First-principles data

At the HSE06 level, La(Hf)–Va(O) in HZO (HfZrO4) [Pc] (polar orthorhombic phase, Hf and Zr in alternate (001) planes, charge -2, spin 1/2, on the O site with 2 Hf and 1 Zr at a mean 2.11 Å, about C1 symmetry, nucleus: Zr with 7 O at 2.00 to 2.29 Å, with the most spin) (remark: hardly checked against measurements for such a metal; much of the isotropic part may be the PAW potential's error; the isotropic part is numerically unsure by about 3 MHz; the orbital term is left out, and may be large; the isotropic part lacks core polarization) shows a principal ⁹¹Zr hyperfine value (smallest in size) of 4.28 MHz, a principal ⁹¹Zr hyperfine value (middle in size) of 33.8 MHz and a principal ⁹¹Zr hyperfine value (largest in size) of 37.5 MHz.
According to HSE06, F(O)–N(O) in monoclinic zirconia (charge -1, spin 1/2, on the O site with 4 Zr at a mean 2.21 Å and the O site with 3 Zr at a mean 2.09 Å, about C1 symmetry, nucleus: Zr with 7 O at 2.06 to 2.30 Å, 5.7 Å from the atom with the most spin) (remark: hardly checked against measurements for such a metal; much of the isotropic part may be the PAW potential's error; the isotropic part is numerically unsure by about 3 MHz; the orbital term is left out, and may be large; the isotropic part lacks core polarization) has a principal ⁹¹Zr hyperfine value (smallest in size) of -6.38 MHz, a principal ⁹¹Zr hyperfine value (middle in size) of -7.62 MHz and a principal ⁹¹Zr hyperfine value (largest in size) of -8.12 MHz.